1. chromium vanadium nitride Cr2V3N3 (I4/mmm), spin-paired calculation: r2SCAN energy of formation -0.85 eV/atom
2. Ni3Si4O10(O2)2 (P-1): r²SCAN+U energy of formation -2.08 eV/atom
3. Mo3CrRh11Pt (Amm2): r2SCAN energy of formation -0.23 eV/atom
4. Be2(BO3)(NO3) (P1): r²SCAN+rVV10 energy of formation -1.97 eV/atom
5. Zr2Te3F2 (P21/c): r²SCAN+rVV10 energy of formation -2.08 eV/atom
6. cobalt bromide CoBr2 (Pna2_1): r²SCAN+rVV10 energy of formation -0.59 eV/atom; vs expt.: CoBr2 (P-3m1): formation enthalpy -55.5 kcal/mol, or -0.802 eV/atom (298 K)
7. LaCr3Sn (P21/m): r2SCAN energy of formation -0.30 eV/atom
8. cadmium beryllium oxide Cd2BeO3 (Pca2_1): r2SCAN energy of formation -1.78 eV/atom
9. TaCrC (P4/nmm), no spin: r2SCAN energy of formation -0.27 eV/atom
10. lithium manganese telluride Li4MnTe3 (P-3m1): r²SCAN+rVV10 energy of formation -0.99 eV/atom
11. silver copper palladium oxide AgCuPdO2 (C2/m): r2SCAN energy of formation -0.48 eV/atom
12. PS3 (C2): r²SCAN+rVV10 energy of formation -0.13 eV/atom
13. intermetallic Sc3Co2Pd4Sn3 (I4/mmm): r2SCAN energy of formation -0.72 eV/atom
14. copper zirconium nitride CuZr2N3 (P6_3/mcm): r2SCAN energy of formation -1.18 eV/atom
15. titanium chromium aluminum nitride Ti11CrAl6N6 (P31m): r2SCAN energy of formation -1.21 eV/atom
16. Li2BeO2 (P42/nmc): r2SCAN energy of formation -2.15 eV/atom